compound & space group & case & method & remark & result \\
\hline
B1 Ge1 P1 Si1 & P-4 & - & PBEsol & - & formation enthalpy -0.09 eV/atom \\
Ag1 Cs1 Se3 U1 & Cmcm & - & PBEsol & - & net spin moment 0.33 Bohr magnetons per atom \\
Al1 Ca1 In1 S4 & Cmcm & neutral antisite Ca on the In sublattice (CaIn), 28-atom cell, μ$_{i}$ = μ$_{i}$(pure element) & rev-vdW-DF2 & doubtful: it includes the strain energy of another functional's geometry & formation energy E$_{f}$ -1.67 eV \\
Al1 As1 Ga6 P6 & R3m & neutral Ga-site vacancy (VGa) (site 4 of 6), 42 atoms per supercell & r²SCAN & - & avg. 1NN radial relaxation around the defect (+ outward, − inward) -0.251 Å; displacement d$_{max}$ of the most displaced host atom 0.296 Å \\